First-principles data

Task: estimate the HSE12s result for Zn7Se4S2Te in Cm.
Answer: calculated E_g 2.0 eV

Task: estimate the DFT (PBEsol) result for ScNi2 in Fd-3m.
Answer: DOS within ~0.2 eV of E_F 0.723 states/eV per atom, ħω_p (directional average) 3.294 eV and orientationally averaged ρλ figure of merit 14.60 10⁻¹⁶ Ω m²

Task: estimate the r2SCAN meta-GGA result for ScSO in Cmce.
Answer: E_f -2.7 eV atom⁻¹

Q: What does r2SCAN meta-GGA give for In3GaAsSb3 in Pm?
A: The cell volume per atom is 32 Å^3/atom.

Q: What does r2SCAN meta-GGA give for Ba3Sr4O7 in Immm?
A: The cell volume per atom is 19 Å^3/atom.

Q: What does optPBE-vdW give for AuSeCl in P-1?
A: The minimum optical phonon frequency ω_min at the Γ point (imaginary modes negative) is 45.87 cm^-1.

Task: estimate the DFT-LDA result for CdSiF6 in Fm-3m.
Answer: polycrystalline shear modulus in the Voigt-Reuss-Hill approximation 26.75 GPa, Young's modulus (Voigt–Reuss–Hill average) 73.38 GPa, c11 219.9 GPa, c12 32.60 GPa and c44 7.35 GPa

Q: What does DFT (PBEsol) give for ScZrW4 in F-43m (-1.5% (111) biaxial strain)?
A: The minimum optical phonon frequency ω_min at the Γ point (imaginary modes negative) is 129.8 cm^-1.

Task: estimate the DFT-LDA result for MnZnO2 in P-4m2.
Answer: magnetic moment per atom 1.2 μB per atom

Q: What does r2SCAN-L give for CaZnSi2 in R-3m?
A: The Fermi velocity averaged over the Fermi surface is 6.765 10⁵ m/s.

Q: What does SevenNet-l3i5 (machine-learned potential) give for TiFeB2 in Amm2 (remark: without LO-TO splitting)?
A: The highest phonon wavenumber at q = 0 (without LO–TO splitting) is 743 cm^-1.

Q: What does rev-vdW-DF2 give for CdSn3 in I4/mmm (keeping the InSn3 lattice) (remark: doubtful)?
A: The DOS within ~0.2 eV of E_F is 0.553 states/eV per atom and the Fermi velocity averaged over the Fermi surface is 9.434 10⁵ m/s.